DFT results

Crystal; Space group; System; Method; Result; measured
Fe1 Ge2; No. 140; -; GGA-PBE; "density 7.72 g/cm³; energy above competing phases 28 meV/atom; cohesive energy 4.19 eV/atom; states at Fermi level 0.30 per eV per atom"; density = 7.7 g/cm³ (tetragonal)
Be2 Nb1 Ni1; No. 166; -; r²SCAN; "density 6.40 g/cm³; energy above competing phases 78 meV/atom; cohesive energy 4.97 eV/atom; states at Fermi level 0.71 per eV per atom"; -
Ba1 Ge1 O3; No. 186; NM calculation; r2SCAN+U+rVV10; density 6.17 g/cm³; Ba1 Ge1 O3 (hexagonal): density = 4.73 g/cm³
MgRuSi; P4/nmm; -; r²SCAN; "density 5.10 g/cm³; cohesive energy 4.73 eV/atom; states at Fermi level 0.392 per eV per atom"; -
M'-type EuTaO4; -; -; r²SCAN; "density 8.65 g/cm³; energy above competing phases -45 meV/atom; cohesive energy 6.84 eV/atom"; -
Ag2HgSiPo4; I-4; -; r2SCAN+rVV10; "density 7.76 g/cm³; energy above competing phases 114 meV/atom; cohesive energy 2.62 eV/atom; states at Fermi level 0.01 per eV per atom"; -
Ca1 Cu2 H2; No. 191; -; r²SCAN; "density 4.83 g/cm³; cohesive energy 3.01 eV/atom; states at Fermi level 0.233 per eV per atom"; -
Be1 Ga2 P4 Si1; No. 121; -; r2SCAN+rVV10; "density 3.41 g/cm³; energy above competing phases 15 meV/atom; cohesive energy 4.09 eV/atom"; -
C7 Os2 W10; No. 166; -; r²SCAN; "density 17.19 g/cm³; energy above competing phases 99 meV/atom; cohesive energy 7.89 eV/atom; states at Fermi level 0.31 per eV per atom"; -
BiSbTeS2; P21/c; -; r2SCAN+D4; density 6.04 g/cm³; -
C1 Er3 La1 O4; No. 36; -; GGA-PBE; "density 8.81 g/cm³; energy above competing phases 33 meV/atom"; -
Hg1 Ni4 Th1; No. 216; -; r²SCAN; "density 12.35 g/cm³; cohesive energy 4.49 eV/atom; states at Fermi level 0.418 per eV per atom"; -